First-principles data

formula, space group, case, functional, density of states within about 0.4 eV of the Fermi level [states/eV per atom], energy relative to the unstrained cell [meV/atom], "uniaxial stress, positive in tension [GPa]"
Pt3NiGe2Si2, No. 6, "uniaxial ε_[001] = +2.4%, ε⊥ = 0", DFT (r2SCAN), 0.299, 5.943, 5.029